At the HSE06 at r²SCAN's lattice level, a complex of carbon incorporated on the oxygen sublattice and magnesium incorporated on the hafnium sublattice (C_O–Mg_Hf) in monoclinic HfO2 in No. 14 (q = +2, 3-coordinate O site, point group C1) shows a mean separation of the defect's carbon atom from 2 neighbouring oxygen atoms of 1.308 Å.

At the r²SCAN+rVV10 level, one Au atom on free-standing monolayer 1T-PtSe2 with two Se vacancies, one in each face and as close as they can be (where it lands) (remark: this method missed its lab check) shows a magnitude of z relative to the sheet midplane of 1.48 Å.

At the RPBE ΔSCF on r²SCAN+rVV10 geometries level, a surface Ti atom (bonded to 5 N, and to Cl of the adsorbate; level with the adsorbate-free surface's top heavy atom; one of 4 alike) beside intact adsorbed TaCl5 on clean TiN(100) slab (adsorbed at a surface density of 0.86 × 10¹⁴ per cm²) (remark: its lab check passed, but had no case like this) shows a titanium 2p3/2 core-electron binding energy shift (ΔCEBE) from the same level in the substrate of 0.17 eV.

According to DFT-HSE06, Ga on Si's site next to interstitial H in alpha-quartz SiO2 in P3221 (charge +1, spin 1/2, about C1 symmetry, nucleus: Ga with 4 O at 1.74 to 1.92 Å, part of the defect, 1.91 Å from the atom with the most spin) (remark: HSE06, which gave the structure, may spread the hole too far; the isotropic part lacks core polarization) has an isotropic hyperfine parameter a(⁶⁹Ga) of -86.2 MHz and a ⁶⁹Ga anisotropic hyperfine parameter b (A∥ = a + 2b) of 1.52 MHz.

At the TASK level, vacant O site near the boundary between non-crystalline ZrO2 and non-crystalline Al2O3 (3.1 Å from interface 2 in a-ZrO2, coordinated by 2 Zr) (remark: one site in one model; not converged with the cell's size; a lower structure may be missing; the same calculation in HSE06 missed its lab check) shows an effective electron correlation energy, U_eff, of the defect in charge state +1 of 0.50 eV.

At the PBEsol at r²SCAN's lattice level, a complex of magnesium incorporated on the silicon sublattice and an interstitial hydrogen atom (Mg_Si–H_i) in beta-Si3N4 (charge 0, Cs symmetry, local vibrational mode: the 2nd highest of 3 found about its light atoms, a bend or wag of H across its bond to N) (remark: may lie within the host's longitudinal optical band) shows a vibrational frequency in the harmonic approximation of 1100 cm-1.

At the DFT-HSE06 level, an interstitial rhodium atom (Rh_i) in Si (charge 0, spin 1/2, about C2v symmetry, nucleus: Si with 4 Si at 2.32 to 2.40 Å and 1 Rh at 2.41 Å, 2.41 Å from the atom with the most spin, mean of 2 alike) (remark: sensitive to the k-mesh; the isotropic part lacks core polarization) shows an isotropic hyperfine interaction with the ²⁹Si nucleus of -8.47 MHz and an anisotropic HF interaction constant b for ²⁹Si (defined by A∥ = a + 2b) of -9.01 MHz.

At the RPBE level, the O interstitial at the (131) twin boundary of C54-type TiSi2 (solute coverage of one atom per 0.73 nm², a < b < c setting) (remark: not checked against measurements) shows a lowest segregation energy relative to an interstitial site in bulk TiSi2 (negative = favored) of -1.07 eV.